Computed values

| Compound | Space group | Theory | Shear modulus [GPa] | Young's modulus E [GPa] |
|---|---|---|---|---|
| Ag6 Cd5 Sr3 | Immm | r²SCAN | 19 | 51 |
| melilite-type Sm2Be2GeO7 | - | r2SCAN+rVV10 | 88 | 224 |
| Ag2Au9In | C2/m | r²SCAN | 20 | 56 |
| Ag3 O1 | P-31m | GGA-PBEsol | 33 | 90 |